First-principles data

With DFT-r2SCAN, we obtain for rhombohedral Ca$_2$LaMg$_9$ (R$\bar{3}$m, no. 166) an average Bader charge of Ca of 1.27 e and an average Bader charge of La of 1.11 e.